Simulation summary

| crystal | symmetry | theory | result |
|---|---|---|---|
| Nb$_3$RuMo$_4$ | P4/mmm, tetragonal | DFT-PBEsol | density of states within about 0.2 eV of the Fermi level 0.952 states/eV per atom |
| Ba$_2$ScZrO$_6$ | Fm$\bar{3}$m, cubic | DFT (r2SCAN) | volume 14.8 Å³ per atom |